Simulation summary

compound	symmetry	system	method	average surface stress (f_xx + f_yy)/2 (positive in tension) [N/m]
Cu3Al	I4/mmm	(112) surface, ending in Cu3Al over Cu3Al	DFT (r2SCAN)	2.5